formula & space group & functional & result \\
\hline
TaV2Ga & P4/mmm & r²SCAN & electrons per atom (filled shells, Ga 4p) 2.6; band centre from the Fermi level (filled shells, Ga 4p) -3.10 eV \\
C20H34N4O4S2 & P-1 & r2SCAN+rVV10 & electrons per atom (filled shells, C 2p) 2.8; band centre from the valence band top (filled shells, C 2p) -5.31 eV; electrons per atom (filled shells, H 1s) 0.7; band centre from the valence band top (filled shells, H 1s) -5.76 eV; electrons per atom (filled shells, O 2p) 4.7; band centre from the valence band top (filled shells, O 2p) -4.62 eV \\
AuSb2 & P-3m1 & r2SCAN+rVV10 & electrons per atom (filled shells, Au 5d) 9.6; band centre from the Fermi level (filled shells, Au 5d) -5.17 eV; electrons per atom (filled shells, Sb 5s) 1.8; band centre from the Fermi level (filled shells, Sb 5s) -9.16 eV; electrons per atom (filled shells, Sb 5p) 3.3; band centre from the Fermi level (filled shells, Sb 5p) -3.24 eV \\
PuCl2F2 & Cmmm & r2SCAN+rVV10 & electrons per atom (filled shells, F 2p) 5.3; band centre from the valence band top (filled shells, F 2p) -3.85 eV \\
Ag2Al3 & P1 & r²SCAN & electrons per atom (filled shells, Ag 4d) 9.7; band centre from the Fermi level (filled shells, Ag 4d) -5.81 eV; electrons per atom (filled shells, Al 3p) 2.3; band centre from the Fermi level (filled shells, Al 3p) -4.32 eV \\
DyCo(CN)6·4H2O & Cmcm & r2SCAN+rVV10 & electrons per atom (filled shells, Dy 5d) 1.3; band centre from the valence band top (filled shells, Dy 5d) -3.36 eV; electrons per atom (filled shells, Co 3d) 7.6; band centre from the valence band top (filled shells, Co 3d) -1.72 eV; electrons per atom (filled shells, C 2p) 2.5; band centre from the valence band top (filled shells, C 2p) -2.84 eV \\
Sr2GeS4 & Pnma & r2SCAN+rVV10 & electrons per atom (filled shells, Ge 4s) 1.1; band centre from the valence band top (filled shells, Ge 4s) -10.16 eV; electrons per atom (filled shells, Ge 4p) 2.3; electrons per atom (filled shells, S 3p) 5.0; band centre from the valence band top (filled shells, S 3p) -1.86 eV \\
ordered Mg2.5Zn0.5Pd & Pbam & r²SCAN & electrons per atom (filled shells, Pd 4d) 9.7; band centre from the Fermi level (filled shells, Pd 4d) -3.14 eV; electrons per atom (filled shells, Zn 3d) 10; band centre from the Fermi level (filled shells, Zn 3d) -7.69 eV \\
C18H17N3 & P-1 & r2SCAN+rVV10 & electrons per atom (filled shells, C 2p) 2.8; band centre from the valence band top (filled shells, C 2p) -4.90 eV; electrons per atom (filled shells, H 1s) 0.7; band centre from the valence band top (filled shells, H 1s) -5.18 eV; electrons per atom (filled shells, N 2p) 3.5; band centre from the valence band top (filled shells, N 2p) -3.47 eV \\
V4Ru5Pd & P4/mmm & r²SCAN & electrons per atom (filled shells, V 3d) 3.8; band centre from the Fermi level (filled shells, V 3d) -2.91 eV; electrons per atom (filled shells, Ru 4d) 7.3; band centre from the Fermi level (filled shells, Ru 4d) -3.40 eV; electrons per atom (filled shells, Pd 4d) 9.3; band centre from the Fermi level (filled shells, Pd 4d) -2.80 eV \\
Hf2NbZn3 & P4/mmm & r²SCAN & electrons per atom (filled shells, Hf 5d) 3.5; band centre from the Fermi level (filled shells, Hf 5d) -2.09 eV; electrons per atom (filled shells, Nb 4d) 4.8; band centre from the Fermi level (filled shells, Nb 4d) -1.98 eV; electrons per atom (filled shells, Zn 3d) 9.9; band centre from the Fermi level (filled shells, Zn 3d) -7.48 eV \\
MnNi5Ge & P4/mmm & r²SCAN & electrons per atom (filled shells, Ge 4p) 3.2; band centre from the Fermi level (filled shells, Ge 4p) -4.10 eV \\